First-principles data

| Compound | Space group | Functional | Remark | Result |
|---|---|---|---|---|
| MgZn3Se4 | I-42m | HSE06 | - | HSE06 conduction-band complexity factor 1; me* (HSE06, lightest direction) 0.16 m_e; me* (HSE06, heaviest direction) 0.16 m_e; minimum vertical separation between the two lowest conduction bands near the CBM (HSE06) 1.16 eV; assured electron complexity factor (HSE06) 1; assured HSE06 electron DOS effective mass 0.16 m_e |
| P6₃/mmc tantalum disulfide (0001)/Fm3̄m lithium fluoride (100) interface | - | r2SCAN+rVV10 | this method failed a lab check: work of separation | W_sep 0.293 J/m² |